Computed values

Formula & System & Theory & Remark & Anharmonic wavenumber (Morse estimate) [cm-1] \\
\hline
β-Si3N4(0001) (NH2: 6.0 nm⁻², NH: 6.0 nm⁻²) & band of the N-H stretch of hydrogen-bonded NH2 bonded to Hf and Si (the higher in wavenumber of 2 such; one mode per cell) at the reacting site after the step N-HfCl3* + NH3 → N-HfCl2(NH2)* + HCl (earlier: HfCl4 binds at N-H and loses Cl as HCl), 1.5 nm² cell & r2SCAN+rVV10 & such values missed their lab check in r2SCAN+rVV10; the product may have lower forms; rough for a hydrogen-bonded group & 3194 \\